First-principles data

1. monoclinic (P21/c) Hf0.5Zr0.5O2 with Er on 6.25% of the cation sites and compensating vacancies on 1.56% of the O sites, clamped to the polar phase's (111) plane at +2% biaxial strain, in its own lowest orientation, one quasi-random Hf15Zr15Er2O63 cell: LDA (remark: not checked against measurements) mean static relative permittivity at constant strain 19.1, static ε^S_33 in the film frame, long axis at ~55° and twofold axis at ~55° to the film normal, normal within the obtuse monoclinic angle 19.5, average ion-clamped dielectric constant ε_∞ 5.21, lowest principal clamped static permittivity ε^S 16.4, intermediate principal static dielectric constant at constant strain 20.2, highest principal static k value at fixed strain 20.7
2. Mo + Mo system (two neutral atoms in free space), lowest electronic state identified: scalar-relativistic r²SCAN energy of the highest occupied orbital at an internuclear distance of 1.3 Å -3.73 eV, energy of the highest occupied orbital at an internuclear distance of 1.4 Å -3.83 eV, energy of the highest occupied orbital at an internuclear distance of 1.5 Å -3.95 eV, energy of the highest occupied orbital at an internuclear distance of 1.6 Å -4.09 eV, energy of the highest occupied orbital at an internuclear distance of 1.8 Å -4.45 eV, energy of the highest occupied orbital at an internuclear distance of 2 Å -4.74 eV
3. gaseous Si(CH2tBu)(OMe)3⁺, doublet, cation of: trimethoxy(neopentyl)silane: ωB97X-D3(BJ) r(Si-C) (center to ligand) 2.119 Å, r(Si-O) (center to ligand) 1.596 Å, smallest carbon–silicon–oxygen angle 98 deg, largest angle subtended at Si by C and O 106 deg, smallest O–Si–O bond angle 115 deg, maximum O–Si–O valence angle 116 deg
4. an isolated pair of neutral Al and Ca atoms, lowest electronic state found, relative to the separate atoms: scalar-relativistic r²SCAN (remark: not checked against measurements) interatomic potential at 0.15 Å 9319.2 eV, interatomic potential at 0.2 Å 5355.9 eV, interatomic potential at 0.25 Å 3367.3 eV, interatomic potential at 0.3 Å 2289.6 eV, interatomic potential at 0.35 Å 1652.5 eV, interatomic potential at 0.4 Å 1183.3 eV
5. α-AlF3(01-12) with one extra AlF3 formula unit, reaction Al(Me2amd)* + 2 F* → AlF2(Me2amd)(g) (Me2amd = N,N'-dimethylacetamidinate) at the added Al atom (originally bonded to 5 F), 1.92 nm² slab cell: RPBE//r²SCAN+rVV10 (remark: not checked against measurements; a state may be metastable) energy to desorb the etch product 0.84 eV
6. gaseous As(vinyl)3, name: trivinylarsine: ωB97M-V without VV10//ωB97X-D3(BJ) (remark: not checked against measurements) rotationally averaged electronic polarisability in the static limit 16.5 Å3
7. amorphous Al2O3 with 7.2 OH per nm², reaction Mo(C6H6)2 → Mo(C6H6)* + C6H6 at a full inhibitor layer of acetic acid (bound by AcOH + OH* → C2H3O2* + H2O; 5.4 per nm²), 1.11 nm² cell: rev-vdW-DF2//r²SCAN+rVV10 (remark: not checked against measurements; a structure isn't fully relaxed; from a constrained structure, not a true saddle; one patch of a glass that a learned potential made; the reference layer relaxed to a lower form; the slab has a lower form; the true top may be higher) transition-state level, with the zero of energy at the separated reactants 3.45 eV, E_TS(inhibited) − E_TS(uninhibited), each at its best site 2.38 eV
8. Cl-terminated Si(100)-(2×1) (one Cl per dimer atom), surface Si atom (bonded to Cl and 3 Si; 3.2 Å below the adsorbate-free surface's top heavy atom) beside intact adsorbed RuO4, coverage 0.85 × 10¹⁴ cm⁻²: r²SCAN ΔSCF on r²SCAN+rVV10 geometries (remark: its lab check passed, but had no case like this; at best metastable, as a reacted form is lower; a bond of the surface opens) Si 2p3/2 core-electron binding energy (CEBE) from the adsorbate-free substrate's vacuum level on a scale anchored to one measured line 105.75 eV, Si 2p3/2 binding energy shift relative to the substrate peak 0.82 eV, Si 2p3/2 CLS in the initial-state approximation, relative to the substrate peak 0.67 eV, final-state contribution to the Si 2p3/2 core-level shift relative to the substrate peak 0.15 eV